Calculated properties

Within HSE06 hybrid DFT, a hydrogen-for-selenium substitution (H_Se) in cristobalite-like germanium diselenide in I-42d, No. 122 (remark: a charge may not be stable; this method missed its lab check on levels) is found to have a ZPL (e⁻ capture at q = 0) of 1.47 eV, a relaxation energy E_rel (electron capture, initial charge 0) of 0.58 eV, a mean phonon energy ħω for electron capture at q = 0 of 20 meV, a lower bound to the Huang-Rhys S factor for electron capture at a centre in charge state 0 of 29.4, a classical nonradiative multiphonon (NMP) barrier for electron capture in charge state 0 of 0.34 eV and a luminescence peak if a centre of charge 0 captures an electron radiatively of 0.89 eV. the aqueous cleavage of the Si-N bond of Si(OH)3-NHSiH3 (a cluster model of silicon nitride) by water (helped by acetic acid) (3 extra explicit H2O, [etchant] = 1 M, associative pathway) was studied in ωB97M-V/SMD//B3LYP-D4 (remark: this method missed its lab check), where its electronic energy ΔE of the product complex referenced to the free reactants equals -86.7 kJ mol⁻¹. gaseous AuI2 (name: gold diiodide) was studied in binary-encounter-Bethe (BEB) theory on Hartree-Fock orbitals with an ωB97M-V threshold (remark: not checked against measurements; Hartree-Fock's electronic state may differ from DFT's), where its Maxwellian electron-impact ionization rate coefficient at Te = 2 eV equals 6.6e-16 m³/s, its Maxwellian electron-impact ionization rate coefficient at Te = 3 eV equals 4.8e-15 m³/s, its Maxwellian electron-impact ionization rate coefficient at Te = 5 eV equals 2.8e-14 m³/s and its Maxwellian electron-impact ionization rate coefficient at Te = 10 eV equals 1.2e-13 m³/s. A surface Mo atom (bonded to H and 10 Mo, and to C of the adsorbate; level with the adsorbate-free surface's top heavy atom; one of 2 alike) beside intact adsorbed RuCp2 on bare Mo(110) (coverage 0.89 per nm²) was studied in r2SCAN on r2SCAN+rVV10 geometries (remark: partly dissociated, with a bond stretched by over 18%), where its Bader effective charge of molybdenum in the ground state equals 0.13 e and its Bader charge of Mo with the core hole (hole charge included) equals -0.32 e. Within r2SCAN + transition-state theory, interstitial H in amorphous In-Ga oxide (In:Ga = 1:2) (180-atom sample no. 1) (remark: a learned potential made the glass; the activation energy is too high, to judge by measurements) is found to have an activation energy of the defect diffusion coefficient, charge +1, 100–400 °C of 1.38 eV and a log10 of the frequency factor D0 for diffusion in cm²/s, charge +1, 100–400 °C of -1.3. Within rev-vdW-DF2, Sc(C5H5)2Cl* + AlH(CH3)2* → Sc(C5H5)2* + AlH(CH3)2Cl* on Al3Sc(111) (Al/Sc-terminated) (remark: this method missed its lab check; the path may rise further; only an estimate, as no saddle converged; further bonds break past the saddle) is found to have a reaction barrier referenced to the separately adsorbed reactants of 0.67 eV. Within ωB97M-V/SMD//B3LYP-D4, Si-N bond breaking by HF2⁻(aq) in SiBN modeled as a Si(OH)3-NHBH2 cluster (3 extra explicit H2O, [etchant] = 1 M, associative pathway) (remark: this method missed its lab check; ωB97M-V's Si-N barriers are far below those from measured etch rates) is found to have an effective activation Gibbs energy at 25 °C (maximum rise above the lowest preceding minimum, reactants included) of 64.1 kJ mol⁻¹, a log10(k_Eyring/s⁻¹) per bond at 25 °C with 1 mol/L etchant of 1.6 and a log_10 of the per-bond second-order Eyring rate constant (M⁻¹ s⁻¹) at 25 °C in the dilute limit of 1.6. Within a collision-limit estimate on r2SCAN-D4//PBE0-D3(BJ), the gas-phase reaction TeCl(OtBu) → TeCl + OtBu (remark: not checked against measurements; spin-orbit coupling is treated only roughly) is found to have a maximum possible log10 k∞ at 200 °C, k∞ in s⁻¹ of -5.1, a maximum possible log10 k∞ at 300 °C, k∞ in s⁻¹ of -1.0 and a maximum possible log10 k∞ at 400 °C, k∞ in s⁻¹ of 1.9.